{"formula": "SiMe3(OMe) adsorbed on amorphous SiO2 with 2.1 OSiMe3 and 2.1 OH per nm²", "case": "coverage 0.69 per nm², intact", "xc": "r²SCAN+rVV10", "remark": "not checked against measurements; one small patch, and a learned potential made the glass", "adsorption energy (negative if bound) [eV]": -0.78}
{"formula": "CO/Si(100)-(2×1) with NH2 and H on opposite ends of each dimer and every NH2 on the same side of the row", "case": "molecularly adsorbed at 0.85 per nm²", "xc": "HSE06-D3//r²SCAN+rVV10", "remark": "not checked against measurements; at best metastable, as a reacted form is lower in r2SCAN+rVV10", "adsorption energy (negative if bound) [eV]": -0.18}
{"formula": "(3-aminopropyl)triethoxysilane adsorbed on amorphous HfO2 with 6.7 OH per nm²", "case": "coverage 0.42 per nm², intact", "xc": "ωB97M-V//r²SCAN+rVV10", "remark": "not checked against measurements; one small patch, and a learned potential made the glass", "adsorption energy (negative if bound) [eV]": -2.22}
{"formula": "Ti(OiPr)4 adsorbed on amorphous Al2O3 with 7.2 OH per nm²", "case": "molecularly adsorbed at 0.45 per nm²", "xc": "ωB97M-V//r²SCAN+rVV10", "remark": "not checked against measurements; one small patch, and a learned potential made the glass; the surface is metastable, as it has a lower form; a bond of the surface opens", "adsorption energy (negative if bound) [eV]": -2.27}